Calculated properties

La2PtI2 (P-3m1) by GGA-PBE -> formation energy from the elements -1.35 eV atom⁻¹
CaPd3As2 (P6/mmm) by r2SCAN+rVV10 -> formation energy from the elements -0.60 eV atom⁻¹
LiCaNiF6 (C2/c) by r2SCAN meta-GGA -> formation energy from the elements -3.00 eV atom⁻¹
LiSmO2 (P4/mmm) by r2SCAN meta-GGA -> formation energy from the elements -2.91 eV atom⁻¹
RaBaHf2O6 (P63/mmc) by r2SCAN meta-GGA -> formation energy from the elements -3.48 eV atom⁻¹
Rb3FeSe2I2 (I-4m2) by r2SCAN+rVV10 -> formation energy from the elements -1.25 eV atom⁻¹
Tl3SbO3 (P63mc) by r2SCAN+rVV10 -> formation energy from the elements -0.95 eV atom⁻¹
Sr3BiMnF5 (P4/nmm) by r2SCAN meta-GGA -> formation energy from the elements -3.30 eV atom⁻¹
Co2S7 (P21/m) by r2SCAN+rVV10 -> formation energy from the elements -0.34 eV atom⁻¹
Li3PtTl (R3m) by r2SCAN meta-GGA -> formation energy from the elements -0.41 eV atom⁻¹
CsKPa2Se6 (R32) by r2SCAN+rVV10 -> formation energy from the elements -1.59 eV atom⁻¹
BiMnO(AsO4) (P-1) by r2SCAN+rVV10 -> formation energy from the elements -1.64 eV atom⁻¹
RbCu3O4 (Cmmm) by r2SCAN+rVV10 -> formation energy from the elements -0.91 eV atom⁻¹
Sr4MnSnO8 (P4/mmm) by r2SCAN+U -> formation energy from the elements -2.70 eV atom⁻¹
bismuth diselenide (C2/m) by HSE06+D3 -> formation energy from the elements -0.30 eV atom⁻¹
MnFeF5 (C2) by r2SCAN+U -> formation energy from the elements -2.74 eV atom⁻¹
TlCu2InS4 (I-4) by r2SCAN meta-GGA -> formation energy from the elements -0.48 eV atom⁻¹
Tl5Be3F11 (P3m1) by r2SCAN+rVV10 -> formation energy from the elements -2.69 eV atom⁻¹
Cs2NaCuCl4 (Fddd) by GGA-PBE -> formation energy from the elements -1.52 eV atom⁻¹
Li2CuTaSe4 (P-42m) by r2SCAN+rVV10 -> formation energy from the elements -0.94 eV atom⁻¹
Rb2CrF6 (P-3m1) by r2SCAN+rVV10 -> formation energy from the elements -3.08 eV atom⁻¹
ThNF (F-43m) by HSE06 hybrid DFT -> formation energy from the elements -2.87 eV atom⁻¹
Ti2MoSbTe6 (P-3m1) by r2SCAN+D4 -> formation energy from the elements -0.55 eV atom⁻¹
BaHgBi (P63/mmc) by r2SCAN meta-GGA -> formation energy from the elements -0.72 eV atom⁻¹